First-principles data

r2SCAN run on RaCa2O3 (P-3m1, No. 164) finished: r2SCAN phonon thermal conductivity in the a direction at room temperature from Boltzmann transport theory = 3.21 W m-1 K-1, r2SCAN lattice thermal conductivity κL in the b direction at room temperature from the phonon Boltzmann equation = 3.21 W m-1 K-1, c-axis κ_lat at room temperature from first-principles Boltzmann transport (r²SCAN) = 2.34 W m-1 K-1, thermal-conductivity-weighted median phonon mean free path at room temperature from r2SCAN BTE calculations = 7.4 nm, isotopically pure average lattice thermal conductivity at room temperature (r2SCAN, BTE) = 2.92 W m-1 K-1, fractional four-phonon contribution to the inverse lifetime of heat-carrying phonons at room temperature from Boltzmann transport theory at the r2SCAN level = 10.4 %
r2SCAN run on rock-salt MgSe (Fm-3m) finished: D_calc = 4.18 g/cm^3, energy relative to competing phases = 11 meV per atom, energy of cohesion = 3.58 eV atom⁻¹; vs lab value: density 4.21 g/cm³ (rock salt); MgSe (phase not stated): cohesive energy 662 kJ/mol, or 3.43 eV per atom (heats of formation)
AMSET without the carriers' screening of phonons (r²SCAN's bands fitted to HSE06's, with spin-orbit coupling) run on hexagonal GaTe (P63/mmc, No. 194) finished: p-type Seebeck coefficient S (10¹⁹ cm⁻³, 600 K, AMSET) = 243 μV/K, hole POP scattering rate at 600 K (undoped crystal) = 47.3 per ps, relative contribution of polar optical phonons to hole scattering in the pure crystal at 600 K = 82 %
r2SCAN run on V5Mn4Ru (P4/mmm, No. 123) finished: cell volume per atom = 13.3 Å³ per atom
Boltzmann equation in the hybrid HSE06 run on Ho3OsO7 (C2221, No. 20) finished: coherence (tunnelling) conductivity normalised to total κL at room temperature (HSE06 + BTE) = 24.21 %, average phonon linewidth as a percentage of frequency at room temperature from a BTE calculation at the HSE06 level = 4.05 %
r²SCAN+rVV10 run on ScNbNi2Sn2 (R3m, No. 160) finished: formation energy = -0.59 eV atom⁻¹
PBEsol run on Fe5Ga2Si (R-3m, No. 166) finished: highest magnetic moment on any atom = 2.38 μ_B, magnetisation μ0M = 0.00 T, absolute value of the spin polarization at EF = 0.00 %, ferromagnetic stabilization energy relative to the lowest competing magnetic order = -11 meV per magnetic atom
r2SCAN run on MgO (F-43m) finished: hydrostatic charge constant (dh) = 0.0 pC/N, maximum shear piezoelectric coefficient = 8.9 pC/N, max. thickness-shear k² = 12.2 %